Within LDA (VWN), HfSi4Ti in Amm2 is found to have a DOS within ~0.2 eV of E_F of 0.240 states/eV per atom. Within r²SCAN+D3(BJ), Ag2CdHgAs2S6 in P1 is found to have a computed E_g (direct) of 1.724 eV. B5PSm in P4mm (+1.2% uniaxial strain along [001]) was studied in PBE, where its V/N equals 11.7 Å3/atom. Within TPSS, TiBrCl in P4/nmm is found to have a net magnetic moment μ of 0.67 Bohr magnetons per atom. CuGaO2 in P3m1 was studied in WC, where its DOS within ~0.2 eV of E_F equals 0.410 states/eV per atom, its average band velocity magnitude at E_F equals 1.238 10⁵ m/s and its maximum local spin moment equals 0.000 Bohr magnetons. GeMoO4 in Cmmm was studied in PBE, where its DOS within ~0.4 eV of E_F equals 0.319 states/eV per atom and its maximum local spin moment equals 0.983 Bohr magnetons. MgPb2S6Sn3 in P4/mmm was studied in LDA (remark: doubtful: it includes the strain energy of another functional's geometry), where its formation energy equals -0.67 eV atom⁻¹. Within r²SCAN+D3(BJ), Pt4S3Se5 in P3m1 (P3m1 order with 38% unlike pairs) is found to have a ρ of 8.782 g cm⁻³, a mean nearest-neighbour distance of 2.459 angstrom, a cell parameter a of 3.662 angstrom and a unit cell dimension c of 20.70 angstrom.